## the reaction CCHCHC* → 2 CHC* on Ru(10-15)
rev-vdW-DF2 results
remark: not checked against measurements
ΔE$_{rxn}$ (species adsorbed separately): -0.54 eV

## N$_2$H$_4$(ads) → NH$_2$NH(ads) + H(ads) on Mo(110) at a F precoverage of 10.7 nm⁻², A = 1.12 nm²
RPBE//rev-vdW-DF2 results
remark: not checked against measurements; the layer has a lower arrangement that the search missed
ΔE$_{rxn}$ (species adsorbed separately): -0.55 eV

## CH$_2$C(O)O* dissociation to CHC(O)O* + H* at the (111) surface of iridium
optB88-vdW//rev-vdW-DF2 results
remark: not checked against measurements
ΔE$_{rxn}$ (species adsorbed separately): 0.16 eV

## surface dissociation step CCCC(ad) → 2 C2(ad) on rhodium(111)
rev-vdW-DF2 results
remark: not checked against measurements
ΔE$_{rxn}$ (species adsorbed separately): 0.17 eV

## OH-terminated amorphous SiO$_2$ (4.1 OH nm⁻²), reaction [C4H9O3P]H* + Hf(OtBu)4 → [C4H9O3P]Hf(OtBu)3* + tBuOH (Hf(OtBu)4 = tetrakis(tert-butoxo)hafnium) at a full inhibitor layer of butylphosphonic acid (bound by BuPO3H2 + OH* → PC4H10O3* + H2O; 3.4 per nm²), supercell area of 1.45 nm²
r2SCAN+rVV10 results
remark: not checked against measurements; a chelated product may be lower; one patch of a glass that a learned potential made; the slab has a lower form
energy of the adsorbed products relative to the separated reactants: -0.82 eV
ΔE, separated reactants → separated products: -1.09 eV